crystal  space group  method  cell volume per atom [Å^3/atom]
rhombohedral Pb4S3Te  #160  PET-OMAD-S (machine-learned potential)  32.2
trigonal Cd2Pb2SeTe3  #156  r²SCAN  39.0